Calculated properties

## LaCoGaSi (lanthanum cobalt gallium silicide) [Cmcm, #63], fixed LaPtGaSi cell
HSE06 results
density of states within about 0.2 eV of the Fermi level: 0.633 states/eV per atom

## Zn2Al2S2Se3 [P-3m1]
HSE06+D3(BJ) results
remark: doubtful: it includes the strain energy of another functional's geometry
formation energy: -0.91 eV/atom

## CaIn$_{2}$SiO$_{6}$ [Cc, #9], under biaxial strain of -1.2% in the (001) plane
r2SCAN results
volume: 12.9 Å³/atom

## ordered SbTeSe$_{0.75}$S$_{0.25}$ [P1, #1]
PBEsol results
longest distance from Se to its first shell of neighbours: 2.909 Å